Calculated properties

1. monoclinic Sc$_{4}$GaN$_{5}$ [#12], ε$_{biax}$ = -1% in the (100) plane: DFT-PBE cell length a 10.47 Å, unit-cell edge length b 3.135 Å, c 7.661 Å, density 4.793 g/cm3, avg. NN distance r$_{NN}$ 2.200 Å, minimum distance from Ga to its nearest neighbors 2.175 Å
2. tetragonal Sr$_{2}$ZrRuO$_{6}$ [#127]: DFT-PBE density 5.804 g/cm3, avg. NN distance r$_{NN}$ 2.152 Å, cell length a 5.675 Å, c 8.234 Å